Computed values

At the r2SCAN with HSE06 band edges level, the point defect V(O) in Cd7MgO8 in #156 (site 1b at 1/3 2/3 0.89, in the growth that favours it most) (remark: further charges may be stable; Its formation energy is below zero at every Fermi level, so either the crystal takes up this defect in bulk, or a competing phase that would limit it isn't listed) shows a formation energy with Fermi level at valence band top (charge +2) of -2.22 eV, a formation energy with Fermi level at valence band top (charge +1) of -1.05 eV and a formation energy with Fermi level at valence band top (charge 0) of -0.12 eV.
At the HSE06 level, the (1 0 1) facet of SCBO (SrCu2(BO3)2) in #121 (CuO2-terminated, with O beneath, from the bulk band edges) shows an ionization energy of 6.3 eV.